We ran HSE06-D3(BJ)//r2SCAN+rVV10 on the etch reaction CuCl2(s) + H(Me2amd)(g) → CuCl(Me2amd)(g) + HCl(g) (Me2amd = N,N'-dimethylacetamidinate) of solid CuCl2 (C2/m) (remark: only r2SCAN+rVV10 has a lab check's verdict) and found that its overall reaction energy per atom removed is 2.06 eV.

We ran HSE06 hybrid DFT on a complex of a substitutional Si impurity at the Al site and a substitutional Si impurity at the Al site (SiAl–SiAl) in theta-Al2O3 (lowest-energy configuration for each charge state) (remark: its two charges lie on unlike sites or axes; not checked against measurements) and found that its ε(0/-2) − E_VBM at ΔV/V = -1.5% (hydrostatic) is 6.442 eV, its ε(0/-2) − E_VBM at ΔV/V = +1.5% (hydrostatic) is 6.112 eV, its ε(0/-2) − E_VBM at -2% biaxial (001) strain is 6.547 eV, its ε(0/-2) − E_VBM at +2% biaxial (001) strain is 6.019 eV, its thermodynamic transition level ε(0/-2) relative to the valence band maximum, uniaxial stress along [100] giving -1% strain is 6.271 eV and its thermodynamic transition level ε(0/-2) relative to the valence band maximum, uniaxial stress along [100] giving +1% strain is 6.283 eV.

When cubic SrTiO3 (Pm-3m) with Cl/(Cl+O) = 4.17% (2.1×10²¹ cm⁻³) (periodically repeated neutral dopants, lattice constants fixed at the undoped r2SCAN values, no SOC) is calculated with r2SCAN meta-GGA (remark: not checked against measurements; forms that distort the whole host were lower), the EF − EC (rigid-band approximation, undoped host at the same electron concentration) is 0.220 eV and the rigid-band DOS at EF of the host at the same n-type carrier concentration is 1.6e+22 per eV per cm³.

When the recoil ejection of Ga from the surface of clean GaN(10-10) (0.99 nm² slab at 0 K, Ga launched along the outward normal from 0.26 Å below the top atom, 3 bonds to substrate N) is calculated with r2SCAN molecular dynamics (remark: not checked against measurements), the critical recoil energy is 10.2 eV and the threshold recoil energy normalized to the frozen-atom removal energy is 1.14.

We ran HSE06 hybrid DFT on a substitutional Cr impurity at the Dy site (CrDy) in cubic Dy2O3 (site 8a, first coordination shell 6 × O, average site–O distance 2.28 Å) and found that its nearest-neighbour Cr–O distance, charge state -1 is 2.16 Å and its distance of the Cr atom from the lattice site, charge -1 is 0.01 Å.

When the first-order saddle point of the gas-phase silylation reaction Ti(CH3CH(CH3)O)4 + Si2H6 -> Ti(CH3CH(CH3)O)3(SiH3) + SiH3OCH(CH3)2 (singlet PES) is calculated with ωB97X-D3(BJ), the magnitude of the imaginary vibrational frequency is 237 cm-1, the Ti–Si distance for the extra bond between the two reactants is 2.73 Å, the Mayer bond order (MBO) of the additional Ti–Si bond linking the reactants is 0.28 and the Hirshfeld fragment charge (first reactant) is 0.11 e.

We ran LC-ωPBE-D3(BJ)/SMD//B3LYP-D4 on the reaction GeH3-OH + H2O (Ge–O cleavage, aq) (+3 explicit H2O, pure H2O, associative) (remark: this method missed its lab check; the change with temperature is unreliable) and found that its log10 of the Eyring rate constant per bond (s⁻¹) in pure water at 80 °C is -2.9 and its log10 of the Eyring rate constant per bond (s⁻¹) in pure water at 160 °C is -1.4.

We ran RPBE on r2SCAN+rVV10 geometries on one Zr atom on free-standing monolayer 1T-TiS2 with one S vacancy in the upper face (remark: the same calculation in r2SCAN+rVV10 missed its lab check; the atom pulls one of the sheet's from its place; a lower state that displaces an atom of the sheet isn't counted) and found that its −ΔE_ads at the most stable site, relative to the free atom is 5.90 eV and its energy at the most stable site relative to an adatom on the pristine sheet is 0.27 eV.

We ran DD-r2SCAN on a complex of Sb on a lattice site and N on a lattice site (SbSi–NSi) in Si (lowest-energy configuration for each charge state) and found that its minimum principal component of the elastic dipole tensor for q = 0 (positive = expansive) is -14.1 eV, its intermediate principal elastic dipole component, charge 0 (sign convention: positive = expansive) is -14.1 eV and its highest principal component of the elastic dipole tensor, P_max (charge state 0, positive for expansion of the host) is 7.8 eV.

We ran HSE06 on r2SCAN geometries on a Ga atom (bonded to 4 O at 1.80 to 1.85 Å) (the higher in coupling of 2 such) in amorphous Ga2O3 (undefected host, quenched structure no. 6) (remark: such values missed their lab check; a learned potential made the glass) and found that its ⁷¹Ga C_Q is 13.2 MHz.

We ran RPBE on AlP (F-43m) (in tension along [100], other stresses relaxed) and found that its tensile stress (true) at 1% extension is 0.88 GPa, its tensile stress (true) at 2.5% extension is 2.26 GPa, its tensile stress (true) at 5% extension is 4.71 GPa, its tensile stress (true) at 7.5% extension is 7.30 GPa, its tensile stress (true) at 10% extension is 10.0 GPa and its tensile stress (true) at 12.5% extension is 12.7 GPa.

When a substitutional Ga impurity at the Ru site (GaRu) in RuTi (Pm-3m, #221) is calculated with RPBE on r2SCAN geometries (remark: not checked against measurements), the defect formation energy of dissolved Ga, chemical potentials fixed by bulk Ga and bulk Ru is 1.00 eV.

We ran r2SCAN on HSE06 geometries on S on O's site next to W on Hf's site in monoclinic HfO2 (P21/c) (charge -1, spin 3/2, on the O site with 3 Hf at a mean 2.08 Å, about C1 symmetry, nucleus: Hf with 6 O at 2.09 to 2.21 Å and 1 S at 2.40 Å, 4.39 Å from the atom with the most spin) (remark: hardly checked against measurements for such a metal; the isotropic part lacks core polarization) and found that its isotropic hyperfine coupling constant of ¹⁷⁷Hf is 8.84 MHz and its ¹⁷⁷Hf dipolar HFC A_dip (A∥ = A_iso + 2A_dip) is 0.54 MHz.

We ran r2SCAN ΔSCF on HSE06 geometries on an O atom (bonded to 2 Al at 1.75 to 1.77 Å and 1 Ga at 2.17 Å; 4.9 Å from the defect's centre; 1.8 Å into the amorphous Al2O3 from the interface) at an O vacancy (charge 0; 2.8 Å into the amorphous In3GaZn2O8 from the interface) in a stack of a-Al2O3/a-In3GaZn2O8 stack (remark: atoms' shifts narrowly missed their lab check; one small model of the interface; includes a wider rearrangement of the stack) and found that its O 1s core-electron binding energy shift (ΔCEBE), zeroed at the interior average of the amorphous Al2O3 film without the defect is -0.12 eV.

When monoclinic (P21/c) ZrO2 with Ca on 6.25% of the cation sites and Ta on 12.5% of the cation sites (stress-free, one quasi-random Zr26Ta4Ca2O64 cell) is calculated with r2SCAN meta-GGA (remark: not checked against measurements), the ε∞ (mean) is 4.86.

We ran one-shot HSE06 on r2SCAN+rVV10 orbitals and geometries on a substrate-free (10-10) slab of 4 cation planes cut from hexagonal La2O3 (space group P-3m1) (2×1 slab with HF adsorbed on both sides, 2 per 48 Å² on each, indexed to a 3.9 × 3.9 × 6.1 Å cell) (remark: not checked against measurements) and found that its γ_surf (mean of both faces, relative to the crystal and free HF at 0 K) is -0.60 J/m2 and its relative energy with respect to bulk hexagonal P-3m1 and gas-phase HF at 0 K is -222.4 meV per cation.

We ran r2SCAN + T-matrix and Boltzmann transport on Mg on a lattice site (MgC) in diamond (C) (charge q = 0, 2S = 2, n_def = 1×10²⁰ cm⁻³) (remark: this method missed its lab check; leaves out scattering by the defect's spin or reorientation; rough, as its spin state depends on the k-points; rough, as a distortion around the defect is nearly unstable; sensitive to a small gap between the defect's levels) and found that its κL (300 K, defect mass perturbation only) is 1210 W/m-K and its LTC at 300 K with the defect modelled solely by changes in interatomic force constants is 280 W/m-K.

When HBr adsorption on AlN(0001) with F coverage of three quarters relative to the top Al atoms (1.00 intact molecules per nm²) is calculated with r2SCAN+rVV10 (remark: the slab has an unscreened polarization field; at best metastable, as a reacted form is lower in r2SCAN+rVV10; a bond of the surface opens), the adsorption-induced deformation energy of the surface is 0.72 eV, the adsorbate deformation energy is 0.08 eV, the adsorbate-surface interaction energy E_int at the adsorbed geometry is -1.93 eV, the dispersion component of the adsorption energy from the nonlocal correlation functional is -0.17 eV, the change in zero-point energy upon adsorption is 0.05 eV and the highest harmonic vibrational frequency of the adsorbate is 1791 cm-1.

We ran r2SCAN on r2SCAN+rVV10 geometries on a surface O atom (bonded to H and Si, and to Ru of the adsorbate; 0.1 Å above the adsorbate-free surface's top heavy atom) beside the adsorbed product of the step O-Ru(EtCp)* + H2O + H2O → O-Ru(OH)* + EtCpH + H2O (earlier: Ru(EtCp)(dmpd) binds at O-H and loses dmpd as Hdmpd; dmpd = 2,4-dimethylpentadienyl) on (101)-oriented α-cristobalite SiO2 with a single-silanol surface concentration of 4.9 × 10¹⁴ cm⁻² (surface coverage 0.61 nm⁻²) (remark: the product may have lower forms) and found that its atoms-in-molecules (AIM) charge on O in the ground state is -1.42 e and its QTAIM charge of O in the presence of the core hole, including the hole's charge is -0.84 e.

When the band of the O-H stretch of OH bonded to Ga (one mode per cell) at the reacting site before the step O-H* + HfCl4 → O-HfCl3* + HCl on InGaZnO4 (amorphous, surface OH: 6.9 nm⁻²) (1.2 nm² per periodic cell) is calculated with rev-vdW-DF2 (remark: one small patch, and a learned potential made the glass), the average bond length for the stretching mode is 0.973 Å.

When [Ce(C6H4O2)2(H2O)4]⁻(aq) (distorted dodecahedral, doublet, ligand bound by 4 phenolic O; ligand, in any protonation state: catecholate) is calculated with B3LYP-D4/C-PCM with no outer waters, the harmonic wavenumber of the highest-frequency mode is 3816 cm-1.

When anatase TiO2 with 1 La for Ti and 1 Sb for Ti in 16 formula units (lowest arrangement found, stress-free) is calculated with r2SCAN+rVV10 (remark: this method missed its lab check; the rutile cell is partly reconstructed; the rutile cell can't hold a distortion that may lower it; these methods wrongly put other TiO2 phases below rutile), the energy relative to rutile is 23.4 meV per formula unit.

When antipolar orthorhombic (Pbca) Hf0.25Zr0.75O2 with Ca on 3.12% of the cation sites and compensating vacancies on 1.56% of the O sites (stress-free, one quasi-random Zr24Hf7CaO63 cell) is calculated with DFT-LDA (remark: not checked against measurements), the shortest pseudocubic lattice parameter is 4.982 Å, the intermediate pseudocubic lattice parameter is 5.045 Å and the long-axis lattice parameter of the pseudocubic cell is 5.206 Å.

We ran r2SCAN on r2SCAN+rVV10 geometries on a C atom (in CH3N; bonded to 3 H and N) of the adsorbed product of the step NMe2* → NMe* + CH3* (earlier: NMe2 is adsorbed alone) on pristine Rh(111) (surface coverage 1.01 nm⁻²) (remark: the product may have lower forms) and found that its atoms-in-molecules (AIM) charge on C in the ground state is 0.29 e, its QTAIM charge of C in the presence of the core hole, including the hole's charge is -0.75 e and its Bader electrons gained by the adsorbate upon core-hole creation (overestimates the charge transfer) is 0.62.